First-principles data

Formula	Space group	Case	Theory	Remark	Formation energy [eV]
LaAuN	No. 129	neutral V_Au defect, 24-atom cell, from the pure elements	AM05	doubtful: it includes the strain energy of another functional's geometry	0.91